Simulation summary

Compound  Symmetry  System  Theory  Remark  Result
O20SnTi9  C2/m  -  r²SCAN  -  hole Frohlich coupling 2.70; hole polaron binding 239 meV; hole polaron mass 3.4 m_e; mean longitudinal polar phonon 85 meV
ordered Hf0.75Zr0.25O2  P-1  600 K  r²SCAN  -  cubic forces at classical thermal displacements percent of harmonic 17; four phonon percent of heat carrying phonons scattering 6; tunnelling percent of conductivity 16
Pt6TiY  P4/mmm  -  r²SCAN  -  electron phonon coupling lambda 0.20; three lowest branches share of lambda 27 %; superconducting temperature 0.00 K; superconducting temperature anisotropic 0.00 K; Sommerfeld coefficient with phonon enhancement 9.7 mJ/(K² mol of formula units); states of both spins at Fermi level 0.43 per eV per atom
Ba3SiS5  Pnma  -  r²SCAN+rVV10  -  mean phonon frequency (Ba) 85 cm-1; mean phonon frequency (Si) 409 cm-1; mean phonon frequency (S) 217 cm-1
Ga12PtY4  Im-3m  -  PBEsol with spin–orbit coupling  -  plasma energy 3.2 eV; root mean square Fermi speed 0.57 ×10⁶ m/s; states of both spins at Fermi level 0.23 per eV per atom; electron phonon coupling lambda 0.28; transport electron phonon coupling 0.28; phonon energy below which half of the transport coupling lies 15 meV
As2CuGa3Te2  P-4m2  conduction electrons  HSE06 with spin–orbit coupling  -  highest power factor over relaxation time (300 K) 5.9 ×10¹⁰ W/(m K² s); highest power factor over relaxation time (600 K) 24 ×10¹⁰ W/(m K² s); highest power factor over relaxation time (900 K) 51 ×10¹⁰ W/(m K² s)
inverse spinel nickel thioindate  Imma  -  r²SCAN  -  highest phonon frequency 376 cm-1; mean phonon frequency 200 cm-1; Debye temperature of the mean phonon frequency 383 K; widest phonon gap 16 cm-1; zero point energy 37.2 meV/atom; isochoric specific heat at 298 K 0.383 J/(g K)
As4CdIn2Si  I-42m  conduction electrons  r²SCAN with spin–orbit coupling  The undoped crystal's own electrons and holes change the coefficient by 10 μV/K or more up to 10¹⁸ per cm³ at 900 K, and the second set's often at heavier doping and lower temperature too. Those values hang on the gap, and on giving electrons and holes the same relaxation time. r2SCAN usually makes a gap too narrow. HSE06 gives these bands a gap of 0.94 eV  Seebeck coefficient at 300 K (doping 1e+18 per cm³) -136 μV/K; Seebeck coefficient at 300 K (doping 1e+19 per cm³) -42 μV/K
dipotassium rhodizonate (C3KO3)  -  -  r²SCAN with spin–orbit coupling  The undoped crystal's own electrons and holes change the coefficient by 10 μV/K or more up to 10¹⁸ per cm³ at 900 K, and the second set's often at heavier doping and lower temperature too. Those values hang on the gap, and on giving electrons and holes the same relaxation time. r2SCAN usually makes a gap too narrow. HSE06 gives these bands a gap of 1.79 eV; The holes are so heavy that they may hop rather than move in bands, which the calculation assumes  undoped Seebeck coefficient with scattering by density of states (900 K) 86 μV/K
AgHfF5  Immm  -  r²SCAN  has imaginary modes  most imaginary phonon frequency -19 cm-1; highest phonon frequency 657 cm-1; highest longitudinal phonon frequency at gamma 623 cm-1
aluminium thiophosphate (AlPS4)  P-42c  conduction electrons  r²SCAN with spin–orbit coupling  -  Seebeck coefficient at 300 K (doping 1e+18 per cm³) -528 μV/K; Seebeck coefficient at 300 K (doping 1e+19 per cm³) -332 μV/K; Seebeck coefficient at 300 K (doping 1e+20 per cm³) -150 μV/K; Seebeck coefficient at 300 K (doping 1e+21 per cm³) -41 μV/K
AsCaPSrZn  Cmc2_1  -  r²SCAN  -  static dielectric constant 16
ordered BiTe0.5S2.5  Cmcm  p-type carriers  HSE06 with spin–orbit coupling  -  Seebeck coefficient at 300 K (doping 1e+18 per cm³) 533 μV/K; Seebeck coefficient at 300 K (doping 1e+19 per cm³) 339 μV/K; Seebeck coefficient at 300 K (doping 1e+20 per cm³) 168 μV/K; Seebeck coefficient at 300 K (doping 1e+21 per cm³) 45 μV/K
lithium hexafluoroaurate (LiAuF6)  R-3  -  r²SCAN  -  mean phonon frequency (Li) 306 cm-1; mean phonon frequency (Au) 197 cm-1; mean phonon frequency (F) 329 cm-1
AsIrO6Zn  P-31c  -  r²SCAN  -  mean phonon frequency (Zn) 139 cm-1; mean phonon frequency (Ir) 200 cm-1; mean phonon frequency (As) 269 cm-1; mean phonon frequency (O) 480 cm-1
pyrite-type N2Sn  -  -  r²SCAN  -  rms displacement along one axis at 298 K (Sn) 0.050 Å; rms displacement along one axis at 298 K (N) 0.058 Å